Pb$_{2}$TiGeO$_{6}$ in Fm$\bar{3}$m, (210) surface plane; r2SCAN meta-GGA; surface energy 0.8 J m-2
Sr3LuInO6 in R-3c, (10-10) surface; r2SCAN meta-GGA; surface energy 1.2 J m-2
MgPtGa in F$\bar{4}$3m, (331) surface plane; r2SCAN meta-GGA; surface energy 1.0 J m-2
CoSn$_{2}$ in I4/mcm, (101) surface plane; r2SCAN meta-GGA; surface energy 0.7 J m-2
Lu2Si2O7 in C2/m, (111) surface; r2SCAN+rVV10; surface energy 1.6 J m-2
Co$_{4}$Ni$_{5}$Al in Cmmm, (151) surface plane; r2SCAN meta-GGA; surface energy 2.2 J m-2
Zr$_{2}$Si$_{3}$ in Pmmn, (110) surface plane; DFT (PBEsol); surface energy 1.8 J m-2
Ba3O(O2)2 in I4mm, (112) surface; r2SCAN meta-GGA; surface energy 0.5 J m-2
HfCd in P4mm, (001) surface plane; r2SCAN meta-GGA; surface energy 0.9 J m-2
pyrochlore Gd$_{2}$Mn$_{2}$O$_{7}$, (211) surface plane; r2SCAN meta-GGA; surface energy 1.8 J m-2
Ba$_{4}$Ag$_{3}$Si$_{20}$ in R3c, (21$\bar{3}$1) surface plane; r2SCAN meta-GGA; surface energy 0.9 J m-2
Fe$_{3}$Al$_{13}$ in R3c, (10$\bar{1}$0) surface plane, non-spin-polarized; r2SCAN meta-GGA; surface energy 1.5 J m-2
MoTe in P6$_{3}$/m, (13$\bar{4}$0) surface plane; r2SCAN meta-GGA; surface energy 0.0 J m-2
TlBa$_{6}$Lu$_{2}$Ta$_{3}$O$_{18}$ in P$\bar{3}$, (01$\bar{1}$3) surface plane; r2SCAN meta-GGA; surface energy 1.2 J m-2
NaGaO2 in Pna21, (110) surface; r2SCAN+rVV10 (remark: may be polar); surface energy 1.4 J m-2
PtIn in P2$_{1}$3, (210) surface plane; r2SCAN meta-GGA; surface energy 1.0 J m-2